gas-phase reaction Ir(EtCp)(CO)2 → Ir(CO)2 + EtCp; a collision-limit estimate on PBE0-D3(BJ) with Lindemann falloff (remark: not checked against measurements; spin-orbit coupling is treated only roughly); log10 of an upper bound on the rate constant in s⁻¹ at 300 °C, in 100 Pa of N2 -15.9
a-InGaZnO4 at a low density of 5.24 g/cm³, Zn atom (bonded to 5 O; 2.51 Å from the defect) at interstitial H (charge -1; as a hydroxyl; nearest metals Zn at 2.5 Å, Ga at 2.5 Å, In at 2.6 Å, In at 2.7 Å and Zn at 3.0 Å); r²SCAN (remark: not checked against measurements; a learned potential made the glass; metals trap two of the electrons, and in HSE06 such forms are almost never as stable as charge +1; includes a lasting rearrangement of the glass; without the cell's charged background, about 0.2 eV higher per unit of positive charge; with the core hole its sign may differ); initial-state zinc 1s core-electron binding energy minus its mean value in the film without defects -0.39 eV; initial-state zinc 1s core-electron binding energy minus that of the same atom without the defect -0.19 eV
α-cristobalite SiO2(101) surface with 4.9 single silanol groups per nm², band of the O-H stretch of OH bonded to Hf and Si (one mode per cell) at the reacting site before the step Hf-O-H* + ZrCl4 → Hf-O-ZrCl3* + HCl (earlier: HfCl4 binds at O-H and loses Cl as HCl, then H2O replaces the grafted group's Cl with OH, releasing HCl (three times)), 1.6 nm² cell; PBEsol (remark: not checked against measurements; rough, from few k-points); IR band intensity per simulation cell (sum over both field directions parallel to the surface) 170 km/mol
reaction H2* → 2 H* on Si-terminated hexagonal MoSi2(10-11); optB88-vdW//rev-vdW-DF2 (remark: the same calculation in rev-vdW-DF2 missed its lab check); activation energy from the adsorbed reactant 0.77 eV; apparent activation barrier, referenced to the gas-phase reactant 0.69 eV
aqueous-phase transformation of the distorted octahedral complex [MoO2Cl(OH)(H2O)2] into the trigonal bipyramidal complex [MoO2Cl(OH)(H2O)] (both singlets), balanced by liquid water; PBE0-D3(BJ)/SMD//B3LYP-D4 with no outer waters (remark: not checked against measurements); standard ΔG at 25 °C 4.7 kJ/mol
initially bare Cu(110), after adsorbing 8.4 H per nm², removal of one surface atom as Cu(g), 0.72 nm² cell; r2SCAN+rVV10 (remark: not checked against measurements; an upper bound); ΔE_rem (minimum over sites found, any ligands supplied by the surface) 4.33 eV
ZnO (hexagonal, P63mc) with 6.25% Mg occupancy on the Zn site (2.6×10²¹ cm⁻³), periodic array of neutral dopants, at the undoped r2SCAN lattice, no spin-orbit coupling; r²SCAN (remark: not checked against measurements); CB velocity ratio (doped/undoped, corrected for zone folding, at the EF expected for 1 e⁻ per dopant) 1; spectral weight of the unfolded conduction band at the level corresponding to one electron per dopant 99 %; fraction of conduction-band weight on magnesium at the level one electron per dopant would fill to 0.7 %; host CB weight on the substitution site before doping (at EF for one electron per dopant) 2.6 %
elementary step Al(CH3)2* → Al(CH3)* + CH3* on θ-CuAl2(001) with Al termination; RPBE//rev-vdW-DF2 (remark: this method puts whole depositions too far uphill); ΔE_rxn (species adsorbed separately) -0.34 eV
diffusion of carbon along the Σ3 (111)[1-10] symmetrical tilt grain boundary in face-centered cubic rhodium; RPBE (remark: the same calculation in r2SCAN missed its lab check); excess energy of C on a substitutional site over the most favorable C configuration there 1.17 eV; relative energy of interstitial C, referenced to the most stable C state there 0.00 eV
the aqueous cleavage of the Si-Si bond of SiH(OSiH3)(SiH3)-SiH3 (a cluster model of silicon's native oxide) by OH⁻, 3 further explicit waters, etchant at 1 mol/L, associative path; PBE0-D3(BJ)/SMD//B3LYP-D4 (remark: this method missed its lab check; the change with temperature is unreliable; rough, as its top isn't a saddle); log₁₀(k_TST/s⁻¹) per bond (80 °C, [etchant] = 1 M) 5.8
Mo(CO)5* → Mo(CO)4* + CO* on Mo(111); harmonic transition-state theory on r2SCAN+rVV10//rev-vdW-DF2 (remark: the same calculation in rev-vdW-DF2 missed its lab check on barriers); log10 kf(200 °C) in s⁻¹ 10.6; log10 kf(300 °C) in s⁻¹ 11.0; log10 kf(400 °C) in s⁻¹ 11.3; log10 of the reverse reaction rate per site in s⁻¹ at unit coverages and 300 °C 1.7
HfO2(-111) (monoclinic, hydroxylated, terminal OH 2.3/nm², bridging OH 2.3/nm²), band of the symmetric W-F stretch of F bonded to W (mixed with the bend of OH bonded to two Hf; one mode per cell) at the reacting site after the step O-H* + WF6 → O-WF5* + HF, 1.3 nm² cell; rev-vdW-DF2 (remark: the product may have lower forms); mean length of the bonds involved in the stretch 1.861 Å
gas-phase ion-pair formation e⁻ + GaMe(OSiMe3) → Ga(OSiMe3)⁺ + CH3⁻ + e⁻; B2GP-PLYP-D3(BJ)//ωB97X-D3(BJ) (remark: not checked against measurements); 0 K thermochemical threshold energy 9.61 eV
gas-phase reaction CdMe2 → CdMe + Me; a collision-limit estimate on PBE0-D3(BJ) (remark: not checked against measurements); log10 of an upper bound on the high-pressure rate constant in s⁻¹ at 200 °C -9.9; log10 of an upper bound on the high-pressure rate constant in s⁻¹ at 300 °C -5.0; log10 of an upper bound on the high-pressure rate constant in s⁻¹ at 400 °C -1.6
reaction Co(CH2CHCH2)* → Co* + CH2CHCH2* on Co/Si-terminated CoSi(100) precovered with 8.5 SiCl per nm², 1.17 nm² cell; r2SCAN+rVV10//rev-vdW-DF2 (remark: the same calculation in rev-vdW-DF2 missed its lab check on clean surfaces' barriers; the search may have missed a lower arrangement of the layer; a lower path may have been missed; no saddle, and the path may rise further; the slab's lower magnetic state isn't used); forward barrier on the proposed reaction coordinate, measured from the adsorbed reactant 0.73 eV
single Pt atom on a freestanding 1L graphene sheet with no defects, at the transition state for passing through; r2SCAN+rVV10 (remark: the spin state depends on the k-mesh); m_Hirshfeld(Pt) 0.11 Bohr magnetons; total magnetic moment 0.95 Bohr magnetons
gas-phase reaction e + GaClBr → GaBr + Cl⁺ + 2e; CCSD(T)//ωB97X-D3(BJ) (remark: not checked against measurements); 0 K thermochemical threshold energy 14.92 eV
a-Al2O3 with a surface OH coverage of 7.2 per nm², reaction O-H* + GaMe3 → O-GaMe2* + CH4 (GaMe3 = trimethylgallium), 1.11 nm² cell; rev-vdW-DF2//r2SCAN+rVV10 (remark: r2SCAN+rVV10 missed its lab check on barriers; includes a surface proton's move; one patch of a glass that a learned potential made; the slab has a lower form); activation barrier relative to the adsorbed state 0.41 eV
phosphorus substituted for silicon at the (103)[010] symmetrical tilt grain boundary in C11b-structured WSi2, most stable site, one solute atom per 1.00 nm²; r²SCAN; minimum P-W distance from the solute 2.57 Å; minimum P-Si distance from the solute 2.66 Å; net Bader charge of the P solute -0.80 e; site volume of the P solute from Voronoi tessellation 13.7 Å^3
monoclinic (P21/c) ZrO2 with Mg on 3.12% of the cation sites and compensating vacancies on 1.56% of the O sites, clamped to the polar phase's (111) plane at -1% biaxial strain, in its own lowest orientation, one quasi-random Zr31MgO63 cell; r2SCAN+rVV10 (remark: not checked against measurements; the monoclinic phase is strongly distorted); energy relative to the polar orthorhombic Pca2_1 film 24.8 meV per formula unit
Si-N hydrolysis in Si(OSiH3)3-NHSiH3 (SiON cluster model, aqueous, H3PO4-assisted), 3 further explicit waters, etchant at 1 mol/L, associative path; PBE0-D3(BJ)/SMD//B3LYP-D4 (remark: this method missed its lab check; ωB97M-V's Si-N barriers are far below those from measured etch rates); Gibbs free energy barrier at 25 °C (largest rise from the reactants or any preceding minimum) 67.7 kJ/mol; log₁₀(k_TST/s⁻¹) per bond (25 °C, [etchant] = 1 M) 0.9
Mo3Sb7 [Im-3m], r2SCAN structure; PBEsol; ⟨vF⟩ 2.50 ×10⁵ m/s
c-Si, point defect Ti_Si, charge -1, spin 1/2, about D2d symmetry, nucleus: Si with 4 Si at 2.34 to 2.36 Å, 5.98 Å from the atom with the most spin, mean of 8 alike; r2SCAN on HSE06 geometries (remark: sensitive to the k-mesh); Voronoi atomic spin population ρ 0.004 electrons
amorphous In-Ga-Zn oxide (In:Ga:Zn = 1:1:2), O atom (bonded to 2 In, 1 Ga and 1 Zn; 3.18 Å from the defect) at an O vacancy holding two H (charge 0; as two H on metals; the missing O was bonded to 2 In and 2 Zn; nearest metals Zn at 2.1 Å, Zn at 2.2 Å, In at 2.2 Å, In at 2.5 Å and Zn at 3.5 Å); r²SCAN (remark: such values missed their lab check; a learned potential made the glass); C_Q(¹⁷O) -1.67 MHz; electric field gradient asymmetry parameter 0.40
slab model of the orthorhombic Pca21 Hf0.5Zr0.5O2 (110) surface (free-standing, 8 cation layers), polar axis c, Hf and Zr in alternate planes, at +3% biaxial strain, bare; one-shot HSE06 on r2SCAN+rVV10 orbitals and geometries (remark: not checked against measurements); surface energy (mean of both faces, relative to the equally strained crystal) 1.45 J/m²; relative energy (unstrained monoclinic P21/c bulk taken as zero) 582.7 meV per cation; energy of the corresponding bulk at the same strain with respect to unstrained monoclinic (P21/c) bulk 141.5 meV per cation
SiPh(OMe)3 adsorbed on bare W(110), coverage 0.67 per nm², intact; r2SCAN+rVV10 (remark: this method missed its lab check); electronic adsorption energy ΔE_ads, exothermic negative -4.71 eV
Cu2O(100) with 5.6 bridging OH per nm² (a model of copper's native oxide), carrying the product of O-H* + RuO4 → O-RuO3(OH)*, reaction RuO3(OH)* + H2 → RuHO3* + H2O, 1.43 nm² cell; r2SCAN+rVV10 (remark: the precursor's own reaction is doubtful); d(Ru–H) of the new bond in the product 1.61 Å
amorphous Si3N4 with 4.3 NH2 and 4.3 NH per nm², reaction nPrCOOH → C4H7O2* + H* (by O-H scission, opening one of the surface's Si-N bonds; nPrCOOH = butanoic acid), 1.16 nm² cell; optB88-vdW//r2SCAN+rVV10 (remark: r2SCAN+rVV10 missed its lab check on barriers; its edge-sharing tetrahedra may be unusually reactive; one patch of a glass that a learned potential made; the slab has a lower form); activation barrier relative to the adsorbed state 0.38 eV; ΔE‡ relative to the separated reactants -0.80 eV
the gas-phase protolysis Rh(CH2CHCH2)3 + (CH3)3CNH2 → Rh((CH3)3CNH)(CH2CHCH2)2 + CH3CHCH2; PW6B95-D3(BJ)//ωB97X-D3(BJ) (remark: the same calculation in ωB97M-V missed its lab check on transition metals' reaction enthalpies); H(products) − H(reactants) at 298 K 77.9 kJ/mol
BuPO3H2 adsorbed on bare β-Mo2N(001), coverage 0.69 per nm², intact; r2SCAN+rVV10 (remark: partly dissociated, with a bond stretched by over 18%; the surface is metastable, as it has a lower form; at best metastable, as a reacted form is lower in r2SCAN+rVV10); surface deformation energy 0.41 eV; E(adsorbate in adsorbed geometry) − E(relaxed free adsorbate) 6.04 eV; E_int between the deformed adsorbate and surface -9.32 eV; nonlocal dispersion component of E_ads -0.66 eV
the aqueous cleavage of the Al-O bond of Al(OH)2(H2O)-OAl(OH)2(H2O) (a cluster model of Al2O3) by H3PO4, 3 further explicit waters, etchant at 1 mol/L, a path on which the metal first binds the new group; r2SCAN-D4/SMD//B3LYP-D4 (remark: this method missed its lab check; the change with temperature is unreliable; the metal has fewer neighbors than in many solids, so may react far more easily than its film; the metal may hold too few waters; ωB97M-V's barriers on metals are below measured ones; forms with a further bridge, which can be much lower, were left out); log₁₀(k_TST/s⁻¹) per bond (80 °C, [etchant] = 1 M) 5.7; log₁₀(k_TST/s⁻¹) per bond (160 °C, [etchant] = 1 M) 7.1
NH3_ads on ruthenium (10-15); rev-vdW-DF2; shortest N–Ru bond length between adsorbate and surface 2.18 Å; longest N-H bond length in the adsorbate 1.03 Å